Calculated properties

1. ZrC (Fm$\bar{3}$m, cubic), vacancy-mediated Sn diffusion, Zr sublattice, paired with V_Zr, rich limits at the elemental references or the onset of spontaneous vacancy formation, other compounds not considered: RPBE on r2SCAN geometries (remark: the same calculation in r2SCAN missed its lab check; a lower path may be missing; diffusion in real samples may be far faster) activation energy of diffusion with equilibrium vacancies, Zr-rich 9.57 eV, activation energy of diffusion with equilibrium vacancies, C-rich 8.69 eV
2. TiC (Fm$\bar{3}$m, cubic), vacancy-mediated Be diffusion, Ti sublattice, paired with V_Ti, rich limits at the elemental references or the onset of spontaneous vacancy formation, other compounds not considered: DFT-r2SCAN (remark: this method missed its lab check; a lower path may be missing; may be too low, as another hop didn't converge; diffusion in real samples may be far faster) activation energy of diffusion with equilibrium vacancies, Ti-rich 8.63 eV, activation energy of diffusion with equilibrium vacancies, C-rich 7.83 eV
3. MoP (P$\bar{6}$m2, hexagonal), vacancy-mediated Cr diffusion, Mo sublattice, paired with V_Mo, rich limits at the elemental references or the onset of spontaneous vacancy formation, other compounds not considered: optB86b-vdW on r2SCAN geometries (remark: the same calculation in r2SCAN missed its lab check; diffusion in real samples may be far faster) activation energy of diffusion with equilibrium vacancies, Mo-rich 6.14 eV, activation energy of diffusion with equilibrium vacancies, P-rich 4.77 eV
4. NiSi$_{2}$ (Fm$\bar{3}$m, cubic), vacancy-mediated Zn diffusion, Si sublattice, paired with V_Si, rich limits at the elemental references or the onset of spontaneous vacancy formation, other compounds not considered: DFT-r2SCAN (remark: this method missed its lab check; an upper bound; diffusion in real samples may be far faster) activation energy of diffusion with equilibrium vacancies, Ni-rich 1.56 eV, activation energy of diffusion with equilibrium vacancies, Si-rich 1.73 eV
5. TiSi$_{2}$ (Cmcm, orthorhombic), vacancy-mediated Ag diffusion, on the Si site, paired with a V_Si, axes a < c < b, rich limits from the pure elements or spontaneous vacancy formation, competing phases ignored: RPBE on r2SCAN geometries (remark: the same calculation in r2SCAN missed its lab check; diffusion in real samples may be far faster) activation energy of diffusion with equilibrium vacancies, Ti-rich 0.85 eV, activation energy of diffusion with equilibrium vacancies, Si-rich 1.54 eV
6. NbAl$_{3}$ (I4/mmm, tetragonal), vacancy-mediated Ti diffusion, Al sublattice, paired with V_Al, rich limits at the elemental references or the onset of spontaneous vacancy formation, other compounds not considered: PBEsol on r2SCAN geometries (remark: the same calculation in r2SCAN missed its lab check; an upper bound; diffusion in real samples may be far faster) activation energy of diffusion with equilibrium vacancies, Nb-rich 2.78 eV, activation energy of diffusion with equilibrium vacancies, Al-rich 3.35 eV
7. ZrB2 (P6/mmm), Sb migration by the vacancy mechanism, on Zr's site, paired with a vacancy of Zr, rich limits set by the pure elements or spontaneous vacancies, ignoring other compounds: PBEsol on r2SCAN geometries (remark: the same calculation in r2SCAN missed its lab check; may not be converged with the cell's size; an upper bound; diffusion in real samples may be far faster) activation energy of diffusion with equilibrium vacancies, Zr-rich 10.15 eV, activation energy of diffusion with equilibrium vacancies, B-rich 6.91 eV
8. TaN (P$\bar{6}$m2, hexagonal), vacancy-mediated Cd diffusion, Ta sublattice, paired with V_Ta, rich limits at the elemental references or the onset of spontaneous vacancy formation, other compounds not considered: optB86b-vdW on r2SCAN geometries (remark: the same calculation in r2SCAN missed its lab check; diffusion in real samples may be far faster) activation energy of diffusion with equilibrium vacancies, Ta-rich 6.50 eV, activation energy of diffusion with equilibrium vacancies, N-rich 3.83 eV
9. OsAl (Pm$\bar{3}$m, cubic), vacancy-mediated Be diffusion, Os sublattice, paired with V_Os, rich limits at the elemental references or the onset of spontaneous vacancy formation, other compounds not considered: DFT-r2SCAN (remark: this method missed its lab check; an upper bound; diffusion in real samples may be far faster) activation energy of diffusion with equilibrium vacancies, Os-rich 4.08 eV, activation energy of diffusion with equilibrium vacancies, Al-rich 3.19 eV
10. TiSi (Pnma, orthorhombic), vacancy-mediated Nb diffusion, on the Ti site, paired with a V_Ti, axes b < c < a, rich limits from the pure elements or spontaneous vacancy formation, competing phases ignored: DFT-r2SCAN (remark: this method missed its lab check; diffusion in real samples may be far faster) activation energy of diffusion with equilibrium vacancies, Ti-rich 7.23 eV, activation energy of diffusion with equilibrium vacancies, Si-rich 5.62 eV
11. Au (Fm$\bar{3}$m, cubic), vacancy-mediated Sc diffusion, on the Au sublattice, in a pair with one Au vacancy: DFT-r2SCAN (remark: this method missed its lab check on differences between solutes) activation energy of diffusion with equilibrium vacancies 1.31 eV, activation energy for diffusion with a frozen-in vacancy concentration 0.88 eV
12. Ru$_{2}$Al$_{3}$ (I4/mmm, tetragonal), vacancy-mediated Bi diffusion, Al sublattice, paired with V_Al, rich limits at the elemental references or the onset of spontaneous vacancy formation, other compounds not considered: RPBE on r2SCAN geometries (remark: the same calculation in r2SCAN missed its lab check; an upper bound; diffusion in real samples may be far faster) activation energy of diffusion with equilibrium vacancies, Ru-rich 2.64 eV, activation energy of diffusion with equilibrium vacancies, Al-rich 3.76 eV
13. Re (P63/mmc), Fe migration by the vacancy mechanism, on Re's site, paired with a vacancy of Re: DFT-r2SCAN (remark: this method missed its lab check on differences between solutes) activation energy of diffusion with equilibrium vacancies 4.76 eV, activation energy for diffusion with a frozen-in vacancy concentration 1.50 eV
14. MoN (Pnma, orthorhombic), vacancy-mediated Zr diffusion, on the Mo site, paired with a V_Mo, axes b < c < a, rich limits from the pure elements or spontaneous vacancy formation, competing phases ignored: optB86b-vdW on r2SCAN geometries (remark: the same calculation in r2SCAN missed its lab check; the perfect host can distort, which makes this less sure; a structure wasn't relaxed in its final electronic state; diffusion in real samples may be far faster) activation energy of diffusion with equilibrium vacancies, Mo-rich 3.92 eV, activation energy of diffusion with equilibrium vacancies, N-rich 2.84 eV
15. IrSi (Pnma), Si migration by the vacancy mechanism, self-diffusion, axes b < a < c, rich limits set by the pure elements or spontaneous vacancies, ignoring other compounds: PBEsol on r2SCAN geometries (remark: the same calculation in r2SCAN missed its lab check; diffusion in real samples may be far faster) activation energy of diffusion with equilibrium vacancies, Ir-rich 3.33 eV, activation energy of diffusion with equilibrium vacancies, Si-rich 4.79 eV
16. Mo$_{3}$Al (Pm$\bar{3}$n, cubic), vacancy-mediated vanadium diffusion, Mo sublattice, paired with V_Mo, rich limits at the elemental references or the onset of spontaneous vacancy formation, other compounds not considered: RPBE on r2SCAN geometries (remark: the same calculation in r2SCAN missed its lab check; an upper bound; diffusion in real samples may be far faster) activation energy of diffusion with equilibrium vacancies, Mo-rich 6.13 eV, activation energy of diffusion with equilibrium vacancies, Al-rich 5.82 eV
17. Rh (Fm$\bar{3}$m, cubic), vacancy-mediated Y diffusion, on the Rh sublattice, in a pair with one Rh vacancy: RPBE on r2SCAN geometries (remark: the same calculation in r2SCAN missed its lab check on differences between solutes) activation energy of diffusion with equilibrium vacancies 2.91 eV, activation energy for diffusion with a frozen-in vacancy concentration 1.15 eV
18. Mo2C (Pbcn), La migration by the vacancy mechanism, on Mo's site, paired with a vacancy of Mo, axes a < c < b, rich limits set by the pure elements or spontaneous vacancies, ignoring other compounds: RPBE on r2SCAN geometries (remark: the same calculation in r2SCAN missed its lab check; diffusion in real samples may be far faster) activation energy of diffusion with equilibrium vacancies, Mo-rich 4.30 eV, activation energy of diffusion with equilibrium vacancies, C-rich 4.02 eV
19. Nb$_{2}$N (P$\bar{3}$1m, trigonal), vacancy-mediated Ti diffusion, Nb sublattice, paired with V_Nb, rich limits at the elemental references or the onset of spontaneous vacancy formation, other compounds not considered: PBEsol on r2SCAN geometries (remark: the same calculation in r2SCAN missed its lab check; diffusion in real samples may be far faster) activation energy of diffusion with equilibrium vacancies, Nb-rich 6.37 eV, activation energy of diffusion with equilibrium vacancies, N-rich 4.76 eV
20. VN (P$\bar{6}$m2, hexagonal), vacancy-mediated Cd diffusion, substitutional on the V site, paired with a V vacancy, chemical potentials limited by the elemental phases or spontaneous vacancy formation, competing compounds neglected: RPBE on r2SCAN geometries (remark: the same calculation in r2SCAN missed its lab check; a structure wasn't relaxed in its final electronic state; diffusion in real samples may be far faster) activation energy of diffusion with equilibrium vacancies, V-rich 5.93 eV, activation energy of diffusion with equilibrium vacancies, N-rich 3.98 eV
21. Ti$_{2}$N (P4$_{2}$/mnm, tetragonal), vacancy-mediated Ca diffusion, Ti sublattice, paired with V_Ti, rich limits at the elemental references or the onset of spontaneous vacancy formation, other compounds not considered: PBEsol on r2SCAN geometries (remark: the same calculation in r2SCAN missed its lab check; diffusion in real samples may be far faster) activation energy of diffusion with equilibrium vacancies, Ti-rich 6.16 eV, activation energy of diffusion with equilibrium vacancies, N-rich 3.95 eV
22. NiAl (Pm-3m), Be migration by the vacancy mechanism, on Al's site, paired with a vacancy of Al, rich limits set by the pure elements or spontaneous vacancies, ignoring other compounds: RPBE on r2SCAN geometries (remark: the same calculation in r2SCAN missed its lab check; an upper bound; diffusion in real samples may be far faster) activation energy of diffusion with equilibrium vacancies, Ni-rich 2.57 eV, activation energy of diffusion with equilibrium vacancies, Al-rich 3.61 eV
23. Al (Fm$\bar{3}$m, cubic), vacancy-mediated Cd diffusion, on the Al sublattice, in a pair with one Al vacancy: optB86b-vdW on r2SCAN geometries (remark: the same calculation in r2SCAN missed its lab check on differences between solutes) activation energy of diffusion with equilibrium vacancies 0.99 eV, activation energy for diffusion with a frozen-in vacancy concentration 0.46 eV
24. W$_{2}$C (P$\bar{3}$1m, trigonal), vacancy-mediated vanadium diffusion, W sublattice, paired with V_W, rich limits at the elemental references or the onset of spontaneous vacancy formation, other compounds not considered: optB86b-vdW on r2SCAN geometries (remark: the same calculation in r2SCAN missed its lab check; diffusion in real samples may be far faster) activation energy of diffusion with equilibrium vacancies, W-rich 4.24 eV, activation energy of diffusion with equilibrium vacancies, C-rich 4.16 eV
25. HfB2 (P6/mmm), V migration by the vacancy mechanism, on Hf's site, paired with a vacancy of Hf, rich limits set by the pure elements or spontaneous vacancies, ignoring other compounds: DFT-r2SCAN (remark: this method missed its lab check; may not be converged with the cell's size; diffusion in real samples may be far faster) activation energy of diffusion with equilibrium vacancies, Hf-rich 10.36 eV, activation energy of diffusion with equilibrium vacancies, B-rich 7.15 eV
26. ScAl (Pm$\bar{3}$m, cubic), vacancy-mediated Zr diffusion, Sc sublattice, paired with V_Sc, rich limits at the elemental references or the onset of spontaneous vacancy formation, other compounds not considered: PBEsol on r2SCAN geometries (remark: the same calculation in r2SCAN missed its lab check; the whole cell distorts, so it may depend on the cell's size; diffusion in real samples may be far faster) activation energy of diffusion with equilibrium vacancies, Sc-rich 2.92 eV, activation energy of diffusion with equilibrium vacancies, Al-rich 1.99 eV
27. Pd2Si (P-62m), K migration by the vacancy mechanism, on Pd's site, paired with a vacancy of Pd, rich limits set by the pure elements or spontaneous vacancies, ignoring other compounds: DFT-r2SCAN (remark: this method missed its lab check; diffusion in real samples may be far faster) activation energy of diffusion with equilibrium vacancies, Pd-rich 2.31 eV, activation energy of diffusion with equilibrium vacancies, Si-rich 1.27 eV
28. RuAl (Pm$\bar{3}$m, cubic), Ru vacancy migration, self-diffusion, rich conditions limited only by precipitation of the pure elements or spontaneous vacancies, not by secondary compounds: RPBE on r2SCAN geometries (remark: the same calculation in r2SCAN missed its lab check; diffusion in real samples may be far faster) activation energy of diffusion with equilibrium vacancies, Ru-rich 3.63 eV, activation energy of diffusion with equilibrium vacancies, Al-rich 2.36 eV
29. V2AlC (P63/mmc), Sb migration by the vacancy mechanism, on Al's site, paired with a vacancy of Al: PBEsol on r2SCAN geometries (remark: the same calculation in r2SCAN missed its lab check; diffusion in real samples may be far faster) diffusion activation energy at the equilibrium vacancy concentration, bulk Al reference 3.30 eV
30. ZrSi$_{2}$ (Cmcm, orthorhombic), vacancy-mediated Nb diffusion, replacing Zr, paired with a vacancy on the Zr sublattice, axis lengths c < a < b, element-rich limits from the pure elements or spontaneous vacancy formation, ignoring other compounds: DFT-r2SCAN (remark: this method missed its lab check; diffusion in real samples may be far faster) activation energy of diffusion with equilibrium vacancies, Zr-rich 8.27 eV, activation energy of diffusion with equilibrium vacancies, Si-rich 6.68 eV
31. IrO$_{2}$ (P4$_{2}$/mnm, tetragonal), vacancy-mediated Pd diffusion, Ir sublattice, paired with V_Ir, rich limits at the elemental references or the onset of spontaneous vacancy formation, other compounds not considered: PBEsol on r2SCAN geometries (remark: the same calculation in r2SCAN missed its lab check; a structure wasn't relaxed in its final electronic state; diffusion in real samples may be far faster) activation energy of diffusion with equilibrium vacancies, Ir-rich 7.36 eV, activation energy of diffusion with equilibrium vacancies, O-rich 4.71 eV
32. Ru (P6$_{3}$/mmc, hexagonal), vacancy-mediated Ir diffusion, on the Ru sublattice, in a pair with one Ru vacancy: RPBE on r2SCAN geometries (remark: the same calculation in r2SCAN missed its lab check on differences between solutes) activation energy of diffusion with equilibrium vacancies 4.91 eV, activation energy for diffusion with a frozen-in vacancy concentration 2.26 eV